Simulation summary

Ca2PuF7 (Immm, #71) by r²SCAN -> largest atomic moment 4.45 μB, magnetisation 0.00 T, lead of parallel spins over the best other order -1 meV per magnetic atom
CsCr2F7 (Cmcm, #63) by r²SCAN+rVV10 -> largest atomic moment 2.37 μB, magnetisation 0.00 T, lead of parallel spins over the best other order -27 meV per magnetic atom
MnNpF6 (I4/m, #87) by r²SCAN+U -> largest atomic moment 4.23 μB, magnetisation 0.61 T, lead of parallel spins over the best other order 10 meV per magnetic atom
NbCrGe (P-62m, #189) by r²SCAN -> largest atomic moment 2.68 μB, magnetisation 0.59 T, size of the spin polarisation at Fermi level 69 %, lead of parallel spins over the best other order 93.8 meV per magnetic atom
V11Co2Rh3 (P-4m2, #115) by r²SCAN -> largest atomic moment 1.18 μB, magnetisation 0.14 T, size of the spin polarisation at Fermi level 36 %, lead of parallel spins over the best other order 3 meV per magnetic atom
MgMn3As2 (P-4m2, #115) by r²SCAN -> largest atomic moment 3.99 μB, magnetisation 0.00 T, size of the spin polarisation at Fermi level 0.0 %, lead of parallel spins over the best other order -72 meV per magnetic atom
Co(OH)Cl (P63mc) by r²SCAN+rVV10 -> largest atomic moment 2.56 μB, magnetisation 0.71 T, lead of parallel spins over the best other order 10 meV per magnetic atom
Ca4Gd3At17 (P1, #1) by r²SCAN (remark: the magnetic order is undecided) -> largest atomic moment 7.03 μB, magnetisation 0.20 T, lead of parallel spins over the best other order 0.0 meV per magnetic atom
MnTcO3 (R3, #146) by r²SCAN+U -> largest atomic moment 4.19 μB, magnetisation 1.63 T
GdVB4 (P6/mmm, #191) by r²SCAN -> largest atomic moment 7.01 μB, size of the spin polarisation at Fermi level 24 %
Cr3GaH (Pm-3m) by PBEsol -> largest atomic moment 1.10 μB, magnetisation 0.15 T, size of the spin polarisation at Fermi level 24 %, lead of parallel spins over the best other order -35 meV per magnetic atom
Ca2EuO3 (P-3m1, #164) by r²SCAN (remark: the magnetic order is undecided) -> largest atomic moment 6.63 μB, magnetisation 0.00 T, size of the spin polarisation at Fermi level 0.0 %, lead of parallel spins over the best other order 0.0 meV per magnetic atom
Mn2Co2RhSb (P-3m1) by r²SCAN -> largest atomic moment 3.62 μB, magnetisation 1.43 T, size of the spin polarisation at Fermi level 100 %, lead of parallel spins over the best other order 113 meV per magnetic atom
Fe2S3 (R-3c) by r²SCAN -> largest atomic moment 3.42 μB, magnetisation 0.00 T, lead of parallel spins over the best other order -225 meV per magnetic atom
Lu2YMg3 (P4/mmm, #123) by r²SCAN -> largest atomic moment 0.11 μB, magnetisation 0.01 T, size of the spin polarisation at Fermi level 5 %, lead of parallel spins over the best other order 3 meV per magnetic atom
VRhAs (P4/nmm, #129) by r²SCAN -> largest atomic moment 1.52 μB, magnetisation 0.00 T, size of the spin polarisation at Fermi level 0.0 %, lead of parallel spins over the best other order -73 meV per magnetic atom